First-principles data

Formula, Symmetry, System, Functional, Remark, Result
FePd6Tm, No. 225, -, r2SCAN meta-GGA, 4f moments left out, total magnetic moment per atom 0.5 μ_B/atom
MnFe2, Fd-3m, (100) surface, r2SCAN meta-GGA, -, specific surface energy 2.3 J m⁻²
GeSi, No. 51, -, r²SCAN+rVV10, -, formation energy per atom 0.0 eV/atom
B2Mg3N4, No. 199, -, r2SCAN meta-GGA, -, density 2.20 g/cm^3; decomposition energy (negative if stable) 117 meV/atom; E_coh per atom 5.08 eV/atom
H3Mo2Re2, No. 164, -, r2SCAN meta-GGA, -, bulk modulus B_0 318 GPa
Ag2FO, No. 51, -, r2SCAN meta-GGA, -, total magnetic moment per atom 0.0 μ_B/atom
LiMn2Pd3, No. 51, -, r2SCAN meta-GGA, -, formation energy per atom -0.5 eV/atom
Bi2Mg10Te7, No. 5, -, r²SCAN+rVV10, -, V/N 33 Å3/atom